Calculations on BaSrH3NO6 in P-6 with PBEsol (remark: doubtful: the cell and its end members may not have kept one structure) yield an energy of mixing from Sr2H3NO6 and Ba2H3NO6 in the P-62m structure of 2.473 meV/atom.